HfSiO4 [I41/amd, no. 141], silicon vacancy defect (v_{Si}), total spin moment of 4 μB in the +2 charge state and 3 μB in the +1 charge state, with a metastable structure in the +1 charge state by DD-r2SCAN + one-dimensional multiphonon theory with HSE06 coupling (remark: the same atoms are lower as another defect; depends on where the coupling is taken; such values missed their lab check badly, and real capture can be far faster) => direct nonradiative multiphonon hole capture cross section at room temperature, initial charge state +1 2.2e-21 cm²
reaction TiCpCl3* + Al(CH3)3* → Al(CH3)3Cl* + TiCpCl2* on Al-terminated γ-TiAl(110) by rev-vdW-DF2 (remark: this method missed its lab check; only an estimate, as no saddle converged) => reaction barrier referenced to the separately adsorbed reactants 0.27 eV
monoclinic HfO2 [P21/c, no. 14], aluminum–hydrogen complex (Al_{Hf}–H_{i}), charge +1, spin 1/2, about C1 symmetry, nucleus: Al with 6 O at 1.87 to 2.18 Å, part of the defect, 2.93 Å from the atom with the most spin by DFT-HSE06 (remark: a lower, rearranged state exists; the isotropic part lacks core polarization) => aluminum-27 A-tensor principal value closest to zero -0.79 MHz, principal ²⁷Al hyperfine coupling of second-largest magnitude -2.22 MHz, ²⁷Al principal hyperfine constant A_ii (largest in magnitude) -2.50 MHz
gaseous SeO2Br2, name: dibromodioxoselenium by B2GP-PLYP-D3(BJ)//ωB97X-D3(BJ) (remark: not checked against measurements) => VIE 11.80 eV, VEA 2.46 eV, EA_ad 3.80 eV, vertical electron detachment energy of the anion 4.55 eV